DFT results

According to PBEsol on HSE06 geometries, a complex of a substitutional N impurity and a substitutional Al impurity in c-Si (charge -1, spin 1/2, about Cs symmetry, nucleus: Si with 4 Si at 2.33 to 2.35 Å, 2.33 Å from the atom with the most spin) (remark: the isotropic part lacks core polarization) has an isotropic ²⁹Si hyperfine coupling a of 7.35 MHz and an axial ²⁹Si hyperfine coupling b (A∥ = a + 2b) of -1.20 MHz.

At the transition-state theory on optB88-vdW//r2SCAN+rVV10 level, the reaction HfCl4 → HfCl3* + Cl* at a full inhibitor layer of benzenethiol (bound by PhSH → C6H5* + S* + ½ H2; 2.0 per nm²) on bare W(110) slab (1.48 nm² cell, gas at 10 Pa) (remark: not checked against measurements; the product can fall back, so it assumes a further step that takes 1 s; with estimated vibrations) shows a log10 of the net rate per site in s⁻¹, ignoring competing reactions (150 °C) of -3.0, a log10 of the net rate per site in s⁻¹, ignoring competing reactions (250 °C) of -4.9 and a log10 of the net rate per site in s⁻¹, ignoring competing reactions (350 °C) of -6.3.

According to RPBE, W replacing Ti in orthorhombic TiSi₂ [Cmcm, #63] (remark: not checked against measurements) has a formation energy relative to that of W's most stable site (extreme Ti-rich limit, where a native defect costs no energy) of 0.27 eV, a formation energy relative to that of W's most stable site (extreme Si-rich limit, where a native defect costs no energy) of 0.00 eV and a formation energy relative to that of W's most stable site (chemical potentials midway between their two extremes) of 0.00 eV.

At the r2SCAN+rVV10//rev-vdW-DF2 level, CH on Rh(111) (1.01 nm² cell) (remark: the slab's lower magnetic state isn't used) shows a mean formation energy per adsorbate (13.9 per nm², against CH4(g) and H2(g)) of 1.24 eV and a mean formation energy per adsorbate (15.9 per nm², against CH4(g) and H2(g)) of 1.40 eV.

At the harmonic transition-state theory on RPBE//rev-vdW-DF2 level, C₂H₆* → 2 CH₃* on Si-terminated NbSi₂(101̄2) (remark: the reactant is unbound in this method, so this means little) shows a log10 of the forward rate constant in s⁻¹ (200 °C) of -13.2, a log10 of the forward rate constant in s⁻¹ (300 °C) of -8.7 and a log10 of the forward rate constant in s⁻¹ (400 °C) of -5.6.

According to ωB97M-V//ωB97X-D3(BJ), the gas-phase dissociative electron attachment e⁻ + HfCp2(OMe)2 → HfCp2(OMe) + OCH3⁻ (remark: not checked against measurements) has a thermochemical threshold energy at 0 K of 2.85 eV.

According to r2SCAN on r2SCAN+rVV10 geometries, a free-standing Hf₀.₅Zr₀.₅O₂ slab (parent phase: tetragonal P42/nmc, orientation: (101), cation layers: 5) (indexed on a 3.6 × 3.6 × 5.2 Å cell, Hf and Zr in alternate planes, at -3% biaxial strain, bare) (remark: not checked against measurements) has a surface energy (mean of both faces, relative to the equally strained crystal) of 1.2 J/m², an energy relative to the bulk monoclinic (P21/c) phase without strain of 437.0 meV per cation, an energy of the equally strained crystal that it was cut from relative to the bulk monoclinic (P21/c) phase without strain of 107.8 meV per cation and a vacuum level at the polarization's positive face minus that at its negative face of -0.56 eV.

At the HSE06 on r2SCAN geometries level, an O atom (neighbours Ga at 1.83 Å (which has 4 O), Zn at 1.97 Å (4 O), Zn at 2.10 Å (4 O), Zn at 2.25 Å (5 O); 2.92 Å from the defect) at an O vacancy (charge +1; the missing O was bonded to 1 Ga and 3 Zn; nearest metals Zn at 1.7 Å, Zn at 1.7 Å, Zn at 2.5 Å, Ga at 2.8 Å and Zn at 3.1 Å) in amorphous In-Ga-Zn oxide (In:Ga:Zn = 1:3:6) (remark: a learned potential made the glass; this form is never the stable one in HSE06) shows a net s spin on the atom (in its PAW sphere) of 0.006 electrons and a net p spin on the atom (in its PAW sphere) of 0.032 electrons.

According to r2SCAN-D4/SMD//B3LYP-D4, the breaking of the Ga-N bond in a cluster model of GaN, GaCl₂(H₂O)-NH₂, on reaction with HF in the aqueous phase (3 further explicit waters, etchant at 1 mol/L, a path on which the metal first binds the new group) (remark: this method missed its lab check; the change with temperature is unreliable; the metal has fewer neighbors than in many solids, so may react far more easily than its film; the metal may hold too few waters; ωB97M-V's barriers on metals are below measured ones) has a log10 of the Eyring rate per bond in s⁻¹ (80 °C, 1 mol/L of etchant) of 5.3.

At the ωB97M(2)//PBE0-D3(BJ) level, the gas-phase reaction NbI3 → NbI2 + I (remark: not checked against measurements) shows a bond dissociation enthalpy at 298 K of 284.8 kJ/mol.

At the HSE06 level, wurtzite AlN doped with 25% Y on the cation sites (stress-free, one quasi-random Al36Y12N48 cell, single domain) (remark: not checked against measurements) shows an elastic constant C11 of 288 GPa, an elastic constant C12 of 134 GPa, an elastic constant C13 of 119 GPa, an elastic constant C33 of 260 GPa and an elastic constant C44 of 89 GPa.

According to r2SCAN+rVV10, one Co atom on substrate-free monolayer 1H-MoSe₂ with an isolated O_Se point defect in the top Se sublayer (where it lands from above) has a Bader charge of Co of 0.52 e, a Hirshfeld moment of Co of 2.30 μB, a net spin moment of 3 μB, a shortest Co-O distance of 1.97 Å, a shortest Co-Se distance of 2.39 Å and a shortest Co-Mo distance of 2.62 Å.

According to r2SCAN, P replacing Ga in hexagonal GaN (charge +2, C3v symmetry, local vibrational mode: the 3rd highest of 5, mainly a stretch of N-P) (remark: may lie within the host's longitudinal optical band) has a share of the mode's kinetic energy (on an N 1.70 Å from the defect's P) of 0.53, a share of the mode's kinetic energy (on the defect's P) of 0.24 and an angle of the motion from the c axis (for the defect's P) of 1 degrees.

At the HSE06 level, interstitial H near the a-SiO₂/a-InGaZnO₄ interface in structure model 2 (3.1 Å into the amorphous InGaZnO4 from interface 1, bonded to 1 O at charge +1, bonded to 1 Zn at charge -1) (remark: one site in one model; one charge is only metastable; the glass itself may hold the carrier; its depth differs with its charge; this method missed its lab check; includes rebonding) shows a mass-weighted displacement ΔQ between the charge states (+1/-1) of 12.9 amu^½ Å.

At the CCSD(T)//ωB97X-D3(BJ) level, the gas-phase dissociative ionization e⁻ + BH2(NEt2) → BH2 + NEt2⁺ (rearranged) + 2 e⁻ (remark: not checked against measurements) shows a thermochemical threshold energy at 0 K of 10.74 eV.

According to PBE0-D3(BJ), the gas-phase reaction BCl2(NEt2) → BCl2(NHEt) + C2H4 (remark: not checked against measurements) has an activation enthalpy at 298 K (one step) of 335.0 kJ/mol and an activation entropy at 298 K and 1 bar (one step) of 16 J/(mol K).